* tetragonal BaCdPF in P4/nmm, (100) surface plane, d_slab = 8.6 Å: GGA-PBEsol avg. NN distance rNN 2.552 angstrom, film thickness measured between the outermost atomic centers 6.484 angstrom, shortest interatomic distance 2.485 angstrom